- Ag5Sn2 [P-1], +0.8% biaxial strain in the (010) plane: GGA-PBEsol calculated electronic band gap 0.00 eV
- rhombohedral CuAu₂Sb₄ [R3̄m]: PET-OMat-S (machine-learned potential) (remark: without LO-TO splitting) ω_max(Γ) 157 cm⁻¹
- TaCu5 [C2/m]: r²SCAN cell volume per atom 12.7 A^3/atom
- Y2ScAlN4 [Pmm2]: PET-OMat-S (machine-learned potential) wavenumber of the lowest-lying optical phonon at the Brillouin zone centre (negative if imaginary) -247.8 cm⁻¹